{"formula": "YZnPO", "sg": "R-3m", "xc": "r²SCAN", "field gradient Vzz (P) [×10²¹ V/m²]": 0.78, "field gradient's asymmetry (P)": 0.00, "field gradient Vzz (O) [×10²¹ V/m²]": -1.83, "field gradient's asymmetry (O)": 0.00, "quadrupole coupling size (O) [MHz]": 1.14, "highest NQR line (O) [MHz]": 0.341}
{"formula": "Mn2Rh6B", "sg": "Fm-3m", "xc": "r²SCAN", "field gradient Vzz (Mn) [×10²¹ V/m²]": -0.64, "field gradient's asymmetry (Mn)": 0.00, "quadrupole coupling size (Mn) [MHz]": 5.08, "highest NQR line (Mn) [MHz]": 1.52, "field gradient Vzz (Rh) [×10²¹ V/m²]": -2.65, "field gradient's asymmetry (Rh)": 0.00}
{"formula": "Ca3MgIr3", "sg": "Cmcm", "xc": "r²SCAN", "field gradient Vzz (Mg) [×10²¹ V/m²]": -4.20, "field gradient's asymmetry (Mg)": 0.48, "quadrupole coupling size (Mg) [MHz]": 20.2, "highest NQR line (Mg) [MHz]": 5.83}
{"formula": "Tl2Sr(SeO4)2", "sg": "R-3m", "xc": "r²SCAN", "field gradient Vzz (Se) [×10²¹ V/m²]": 0.095, "field gradient's asymmetry (Se)": 0.00}
{"formula": "Ca2Mg3Cu4", "sg": "C2/m", "xc": "r²SCAN", "field gradient Vzz (Ca) [×10²¹ V/m²]": -1.75, "field gradient's asymmetry (Ca)": 0.16, "quadrupole coupling size (Ca) [MHz]": 1.72, "highest NQR line (Ca) [MHz]": 0.368}
{"formula": "Mg6Pd16Si7", "sg": "Fm-3m", "xc": "r²SCAN", "field gradient Vzz (Mg) [×10²¹ V/m²]": 0.99, "field gradient's asymmetry (Mg)": 0.00, "quadrupole coupling size (Mg) [MHz]": 4.76, "highest NQR line (Mg) [MHz]": 1.43}
{"formula": "Y4Co7Sn6", "sg": "Im-3m", "xc": "r²SCAN", "field gradient Vzz (Y) [×10²¹ V/m²]": 8.55, "field gradient's asymmetry (Y)": 0.11, "field gradient Vzz (Sn) [×10²¹ V/m²]": 10.7, "field gradient's asymmetry (Sn)": 0.06}
{"formula": "SrCuAgGe2", "sg": "I-4m2", "xc": "r²SCAN", "field gradient Vzz (Sr) [×10²¹ V/m²]": 1.22, "field gradient's asymmetry (Sr)": 0.00, "quadrupole coupling size (Sr) [MHz]": 8.98, "highest NQR line (Sr) [MHz]": 1.50, "field gradient Vzz (Cu) [×10²¹ V/m²]": -0.11, "field gradient's asymmetry (Cu)": 0.00}